Simulation summary

MS1 run on Pt2B (space group Fddd), (010) surface, 4.3 Å film (remark: doubtful) finished: density of states within about 0.2 eV of the Fermi energy = 0.673 states/eV per atom